DFT results

Q: What does r2SCAN on r2SCAN+rVV10 geometries give for a surface Hf atom (bonded to 6 O, and to Cl of the adsorbate; 1.1 Å below the adsorbate-free surface's top heavy atom; one of 2 alike) beside intact adsorbed HfCl4 on OH-terminated m-HfO2(001) (7.6 bridging OH nm⁻²) (coverage 0.95 per nm²) (remark: partly dissociated, with a bond stretched by over 18%)?
A: The Bader atomic charge q(Hf) in the electronic ground state is 2.60 e, the q_Bader(Hf) with the core hole (hole charge included) is 2.73 e and the initial-state Hf 4f7/2 CLS range over like atoms (max − min) is 0.26 eV.